1. gas-phase electron-impact dissociative ionization e + NCl3 → NCl2⁺ + Cl + 2e: B2GP-PLYP-D3(BJ)//ωB97X-D3(BJ) (remark: not checked against measurements) 0 K thermochemical threshold energy 11.38 eV
2. a single Ru adatom on Mo(110) under 3% of biaxial tension: PBEsol (remark: the same calculation in r2SCAN+rVV10 missed its lab check on metal adatoms) energy change on adsorbing an isolated atom on the surface (negative if bound) -7.266 eV
3. amorphous InGaZnO4 of low density (5.53 g/cm³), O atom (bonded to 1 In, 1 Ga and 1 Zn; 3.69 Å from the defect) at interstitial H (charge -1; as a hydroxyl; nearest metals Zn at 2.5 Å, Ga at 2.6 Å, In at 2.7 Å, Zn at 2.8 Å and Ga at 3.0 Å): r2SCAN (remark: such values missed their lab check; a learned potential made the glass; the structure isn't a minimum in HSE06; metals trap two of the electrons, and in HSE06 such forms are almost never as stable as charge +1; includes a lasting rearrangement of the glass) C_Q (e²qQ/h) of ¹⁷O -3.61 MHz, ηQ 0.74
4. cubic BN, vacancy on the B sublattice (V_{B}), charge 0, spin 3/2, about Td symmetry, nucleus: N with 4 B at 1.56 to 1.58 Å, 2.45 Å from the atom with the most spin, mean of 12 alike: r2SCAN on HSE06 geometries (remark: in a test radical the isotropic part was over 25% off the all-electron value) ¹⁴N isotropic hyperfine coupling constant 2.55 MHz, dipolar hyperfine coupling T of ¹⁴N (A∥ = A_iso + 2T) 0.91 MHz
5. gaseous GeMe3(vinyl), name: trimethyl(vinyl)germane: binary-encounter-Bethe (BEB) theory on Hartree-Fock orbitals with an ωB97M-V threshold (remark: not checked against measurements) σ_ion (total, electron impact, 70 eV) 17.0 Å², σ_ion (total, electron impact, 100 eV) 16.3 Å², σ_ion (total, electron impact, 200 eV) 12.7 Å², σ_ion (total, electron impact, 500 eV) 7.31 Å², σ_ion (total, electron impact, 1000 eV) 4.40 Å²
6. Si(110), with one H on each top Si atom, after replacing 2.4 H per nm² by F, removal of one surface atom as SiF(g), 1.25 nm² cell: rev-vdW-DF2//r2SCAN+rVV10 (remark: not checked against measurements; an upper bound) ΔE_removal at the most favorable site found, with any ligands drawn from the surface 5.12 eV
7. a-HfO2 with an OH site density of 6.7 sites/nm², reaction [C5H7O2]* + HfCp2Cl2 → Cl* + [C5H7O2]Hf(C5H5)2Cl* (HfCp2Cl2 = dichlorobis(cyclopentadienyl)hafnium) at a full inhibitor layer of acetylacetone (enol) (bound by Hacac + OH* → C5H7O2* + H2O; 3.3 per nm²), 1.19 nm² of surface per supercell: r2SCAN+rVV10 (remark: not checked against measurements; one patch of a glass that a learned potential made) energy of the adsorbed products relative to the separated reactants 0.04 eV
8. gas-phase reaction Hf(CH3)2Cp2 + cyclo[OSiH2OSiH2OSiH2] → Hf(OSiH2OSiH2OSiH2(cyclo[CHCHCHCHCH]))(CH3)2Cp, second reactant: a molecular model of a siloxane ring of three Si; surface modeled: silica: ωB97M-V//ωB97X-D3(BJ) (remark: not checked against measurements; another of the model's groups binds in the highest saddle, which may lie too low) enthalpy of activation at 298 K (singlet pathway, from separated reactants) 158.6 kJ/mol